| formula | space group | case | theory | remark | result |
|---|---|---|---|---|---|
| PtCl2Br2 | P-1 | substitutional S on the Br site, 1-in-14 replacement | DFT (LDA) | - | calculated HOMO-LUMO energy gap ΔE<sub>HL</sub> 0.197 eV |
| Ga<sub>2</sub>In<sub>2</sub>As<sub>3</sub>Sb | No. 25 | germanium incorporated on the gallium sublattice (Ge<sub>Ga</sub>) (next to 4 As), 1 out of 8 | DFT (LDA) | - | calculated HOMO-LUMO energy gap ΔE<sub>HL</sub> 0.000 eV |
| SiBi<sub>4</sub>Te<sub>7</sub> | No. 164 | lead incorporated on the bismuth sublattice (Pb<sub>Bi</sub>) (site 2 of 2), 25% Pb-doped | DFT (r2SCAN) | - | calculated HOMO-LUMO energy gap ΔE<sub>HL</sub> 0.000 eV |
| FeSi-type RuSi | P213 | W substituting for Ru, 1 in 16 | LAK | - | calculated HOMO-LUMO energy gap ΔE<sub>HL</sub> 0.000 eV |
| Sn<sub>4</sub>Hg<sub>4</sub>Cu<sub>8</sub>Te<sub>15</sub>I | No. 8 | - | hybrid DFT (HSE06) | - | calculated HOMO-LUMO energy gap ΔE<sub>HL</sub> 0.000 eV |
| TlMo2O2Cl7 | Pmmn | neutral Cl vacancy (site 2 of 3), 24-atom cell | hybrid DFT (HSE06) | - | calculated HOMO-LUMO energy gap ΔE<sub>HL</sub> 0.627 eV; total magnetization of the cell 3 μB; largest on-site spin moment 0.867 μB |
| Ag<sub>2</sub>PdF<sub>5</sub> | No. 2 | neutral vacant silver site (Va<sub>Ag</sub>), supercell size: 32 atoms | hybrid DFT (HSE06) | - | calculated HOMO-LUMO energy gap ΔE<sub>HL</sub> 0.000 eV |
| MoGe5N8 | Pmna | far pair | DFT (r2SCAN) | - | calculated HOMO-LUMO energy gap ΔE<sub>HL</sub> 0.000 eV |
| SnSb2Te4 | R-3m | Re substituting for Sb, 1 in 8 | hybrid DFT (HSE06) | - | calculated HOMO-LUMO energy gap ΔE<sub>HL</sub> 0.000 eV |
| FeK<sub>2</sub>O<sub>6</sub>I | No. 225 | neutral vacant iron site (Va<sub>Fe</sub>), supercell size: 40 atoms | r2SCANh | not the ground state | calculated HOMO-LUMO energy gap ΔE<sub>HL</sub> 0.000 eV; total magnetization of the cell 18 μB; largest on-site spin moment 4.124 μB |
| Al<sub>3</sub>In<sub>3</sub>NP<sub>5</sub> | No. 156 | iron incorporated on the aluminum sublattice (Fe<sub>Al</sub>) (site 1 of 3), 1 out of 9 | DFT (r2SCAN) | doubtful: the moment doesn't fit the electron count, so bands are partly filled on this k-mesh | calculated HOMO-LUMO energy gap ΔE<sub>HL</sub> 0.000 eV |
| PbNiNa<sub>2</sub>O<sub>4</sub> | No. 10 | - | hybrid DFT (HSE06) | - | calculated HOMO-LUMO energy gap ΔE<sub>HL</sub> 2.068 eV; largest on-site spin moment 1.744 μB |
| VY<sub>2</sub>O<sub>5</sub> | No. 15 | - | HISS | - | calculated HOMO-LUMO energy gap ΔE<sub>HL</sub> 4.038 eV; largest on-site spin moment 0.784 μB |
| Rb2CaMgSb2 | P-4m2 | neutral Rb-on-Ca antisite, 24-atom cell | DD-RSH-CAM | - | calculated HOMO-LUMO energy gap ΔE<sub>HL</sub> 0.000 eV; total magnetization of the cell 1 μB; largest on-site spin moment 0.154 μB |
| SnZrS<sub>3</sub>Se | No. 156 | lanthanum incorporated on the zirconium sublattice (La<sub>Zr</sub>) (site 2 of 2), 1 out of 6 | vdW-DF-C09 | - | calculated HOMO-LUMO energy gap ΔE<sub>HL</sub> 0.000 eV |
| Al<sub>3</sub>In<sub>5</sub>Sb<sub>8</sub> | No. 6 | neutral vacant indium site (Va<sub>In</sub>) (site 4 of 5), supercell size: 32 atoms | DFT (LDA) | - | calculated HOMO-LUMO energy gap ΔE<sub>HL</sub> 0.000 eV |